Task: estimate the ωB97M-V/SMD//B3LYP-D4 with no outer waters result for [Mg(C$_2$H$_4$NO$_2$)(H$_2$O)$_4$]⁺ dissolved in water (octahedral, singlet, ligand bound by 1 amine N and 1 carboxyl O; ligand, in any protonation state: glycinate).
Answer: Mg–O(carboxyl) Wiberg bond index 0.11, Wiberg index of the magnesium–amine nitrogen bond 0.10 and magnesium–water Wiberg bond order (WBO) 0.09